r²SCAN+rVV10 predicts that non-crystalline Si10C69O7H14 (2.420 g/cc) (remark: a learned potential made the glass) has an E of 227 GPa, an average CN of 3.25, an average bond distance of 1.549 Å, a formation energy relative to the pure elements of 0.0626 eV per atom and a pressure P of 5.1 GPa.
r²SCAN+rVV10 gives non-crystalline Si56N13H31 (at.%, 2.014 g/cc) (remark: a learned potential made the glass) an E of 70.1 GPa, an average CN of 3.80, an average bond distance of 2.163 Å, a formation energy relative to the pure elements of -0.0749 eV per atom and a pressure P of 0.99 GPa.
r²SCAN+rVV10 predicts that amorphous Si50B25Li25 oxide (remark: a learned potential made the glass) has an E of 58.1 GPa, a mean coordination of the cations of 3.70, an average bond distance of 1.662 Å and a formation energy relative to the pure elements of -2.77 eV per atom.
r²SCAN+rVV10 predicts that non-crystalline B41N19H40 (at.%, 2.139 g/cc) (remark: a learned potential made the glass) has an E of 233 GPa, an average CN of 4.61, an average bond distance of 1.653 Å, a formation energy relative to the pure elements of -0.306 eV per atom and a pressure P of 13 GPa.
r²SCAN+rVV10 predicts that non-crystalline Si93O7 (2.470 g/cc) (remark: a learned potential made the glass) has an E of 120 GPa, an average bond distance of 2.284 Å, a formation energy relative to the pure elements of -0.0238 eV per atom and a pressure P of 3.8 GPa.
r²SCAN+rVV10 gives non-crystalline Si89C11 (at.%, 2.229 g/cc) (remark: a learned potential made the glass) an E of 116 GPa, an average bond distance of 2.294 Å, a formation energy relative to the pure elements of 0.299 eV per atom and a pressure P of -4.4 GPa.
r²SCAN+rVV10 predicts that amorphous C51B49 at 2.808 g/cm³ (remark: a learned potential made the glass) has an E of 448 GPa, an average CN of 4.31, an average bond distance of 1.622 Å, a formation energy relative to the pure elements of 0.414 eV per atom and a pressure P of 13 GPa.
r²SCAN+rVV10 gives non-crystalline Si54N46 (at.%, 2.782 g/cc) (remark: a learned potential made the glass) an E of 214 GPa, an average CN of 3.53, an average bond distance of 1.888 Å, a formation energy relative to the pure elements of -0.752 eV per atom and a pressure P of -3.1 GPa.
r²SCAN+rVV10 predicts that amorphous Si91O9 at 2.122 g/cm³ (remark: a learned potential made the glass) has an E of 95.6 GPa, an average CN of 3.78, an average bond distance of 2.318 Å, a formation energy relative to the pure elements of -0.0835 eV per atom and a pressure P of -2.9 GPa.
r²SCAN+rVV10 predicts that non-crystalline B39N26H35 (at.%, 1.960 g/cc) (remark: a learned potential made the glass) has an E of 148 GPa, an average CN of 3.88, an average bond distance of 1.569 Å, a formation energy relative to the pure elements of -0.515 eV per atom and a pressure P of 6.1 GPa.
r²SCAN+rVV10 gives non-crystalline Si46C11N28H15 (at.%, 2.765 g/cc) (remark: a learned potential made the glass) an E of 204 GPa, an average bond distance of 1.882 Å, a formation energy relative to the pure elements of -0.434 eV per atom and a pressure P of 1.4 GPa.
r²SCAN+rVV10 predicts that non-crystalline Si57N17H26 (at.%, 2.455 g/cc) (remark: a learned potential made the glass) has an E of 119 GPa, an average CN of 3.79, an average bond distance of 2.092 Å, a formation energy relative to the pure elements of -0.128 eV per atom and a pressure P of 5.6 GPa.
r²SCAN+rVV10 predicts that non-crystalline Si52N7H41 (at.%, 2.156 g/cc) (remark: a learned potential made the glass) has an E of 80.7 GPa, an average CN of 3.91, an average bond distance of 2.192 Å, a formation energy relative to the pure elements of 0.0560 eV per atom and a pressure P of 6.5 GPa.
r²SCAN+rVV10 predicts that amorphous Si94O6 at 2.232 g/cm³ (remark: a learned potential made the glass) has an E of 110 GPa, an average bond distance of 2.329 Å, a formation energy relative to the pure elements of 0.0222 eV per atom and a pressure P of -1.8 GPa.
r²SCAN+rVV10 gives non-crystalline Si42C58 (at.%, 2.475 g/cc) (remark: a learned potential made the glass) an E of 231 GPa, an average bond distance of 1.873 Å, a formation energy relative to the pure elements of 0.377 eV per atom and a pressure P of -8.3 GPa.
r²SCAN+rVV10 predicts that non-crystalline Si61B39 (at.%, 2.450 g/cc) (remark: a learned potential made the glass) has an E of 157 GPa, an average CN of 4.69, an average bond distance of 2.099 Å, a formation energy relative to the pure elements of 0.280 eV per atom and a pressure P of -0.48 GPa.